DFT results

Compound & Space group & Case & Method & Remark & Result & measured \\
\hline
H3OI & R3m & - & MS2 & - & calculated minimum direct band gap 4.547 eV & - \\
chalcopyrite AgInS$_{2}$ & #122 & -1% uniaxial strain along [100] & r²SCAN & - & calculated minimum direct band gap 0.822 eV & unstrained AgInS2 (chalcopyrite, I-42d): band gap = 1.9 eV \\
rubidium sodium scandium chloride (Rb$_{2}$NaScCl$_{6}$) & #225 & on the lattice of Rb2NaAlCl6 & GGA-PBEsol & - & calculated minimum direct band gap 3.953 eV & - \\
LaTiTaO6 & P-31c & - & GW (G0W0@r2SCAN) & - & calculated minimum direct band gap 5.632 eV & - \\
Al1 B3 P2 Sb2 & #35 & at 12 GPa & HSE06 & doubtful & calculated minimum direct band gap 0.353 eV & - \\
calcium gallium oxide (Ca$_{3}$Ga$_{2}$O$_{6}$) & #139 & at 9 GPa & evGW0@PBEsol & - & calculated minimum direct band gap 4.880 eV & - \\
H2 Hf1 Te1 & #107 & - & HSE06 & - & calculated minimum direct band gap 2.668 eV & - \\
hafnium sulfide (HfS$_{2}$) & #166 & +1% uniaxial strain along [0001] & evGW0@PBEsol & - & calculated minimum direct band gap 3.307 eV & - \\
In5P3AsSb & Cm & +0.75% biaxial strain in the (001) plane & evGW@r2SCAN & - & calculated minimum direct band gap 0.646 eV & - \\
B6O & R-3m & - & r²SCAN & - & calculated minimum direct band gap 2.100 eV & - \\
magnesium zinc oxide (Mg$_{3}$ZnO$_{4}$) & #121 & - & HSE06 & - & calculated minimum direct band gap 4.370 eV & - \\
aluminum phosphide (AlP) & #136 & -3% uniaxial strain along [001] & HSEsol & - & calculated minimum direct band gap 3.027 eV & unstrained AlP (phase not stated): smallest direct gap = 3.62 eV (77 K) \\
scandium indium nitride (ScIn$_{2}$N$_{3}$) & #164 & -1.5% biaxial strain in the (0001) plane & r²SCAN & - & calculated minimum direct band gap 1.676 eV & - \\
Br3 I1 Nb2 O2 & #1 & +3% uniaxial strain along [010], other dimensions held & HSE06+D3(BJ) & - & calculated minimum direct band gap 1.898 eV; strain energy 7.174 meV per atom; uniaxial tensile stress (negative in compression) 3.260 GPa & - \\
Cd1 S2 Se1 Zn2 & #119 & at 2 GPa & r²SCAN & - & calculated minimum direct band gap 1.909 eV & - \\
Cd1 Ge2 Se1 Te2 & #156 & - & HSE06 & - & calculated minimum direct band gap 1.082 eV; hole eff. mass (directional harmonic avg.) 0.417 m_0 & - \\
Ag2 B1 Ga1 S1 Se3 & #1 & +2% biaxial strain in the (001) plane & GGA-PBEsol & - & calculated minimum direct band gap 1.107 eV & - \\
Rb2 S2 Te1 & #36 & +1% biaxial strain in the (001) plane & B3PW91 & - & calculated minimum direct band gap 2.369 eV & - \\
Ga4 Ge1 Sb2 Se1 & #121 & - & MGGAC & - & calculated minimum direct band gap 1.143 eV & - \\
ZnInAsSe & R3m & -0.5% biaxial strain in the (0001) plane & r²SCAN & - & calculated minimum direct band gap 0.603 eV & - \\
rubidium potassium technetium oxide (Rb$_{2}$KTcO$_{4}$) & #82 & - & HSE06 & - & calculated minimum direct band gap 2.545 eV & - \\
KMg3ZnPAs2 & Pmm2 & - & SCAN0 & - & calculated minimum direct band gap 2.713 eV & - \\
GeIBr2 & C2/m & at 2 GPa & HSE06+D3 & - & calculated minimum direct band gap 3.280 eV & - \\
Cu2 S3 Se1 Sn1 Zn1 & #1 & -1% uniaxial strain along [010] & HSE06 & - & calculated minimum direct band gap 1.203 eV & - \\